Pd3Fe [Pm-3m], using the Ni3Fe cell parameters by GGA-PBEsol => θ_D^el 567.8 K
Cd4S2SeTe [Pm] by GGA-PBEsol => θ_D^el 185.7 K
Sr2H2ClBr [P4mm] by GGA-PBEsol => θ_D^el 289.1 K
LaGa2 [P6/mmm] by PW91 => θ_D^el 322.3 K
MgZn4S3Se2 [R3m] by vdW-DF-cx => θ_D^el 286.0 K
Heusler TiCo2Sn [Fm-3m] by r2SCAN meta-GGA => θ_D^el 452.2 K
SiSn [Imm2] by GGA-PBE => θ_D^el 278.1 K
moissanite-6H (silicon carbide) by GFN1-xTB (tight binding) => θ_D^el 996.9 K; vs observed: Debye temperature 1200 K (6H, 300 K)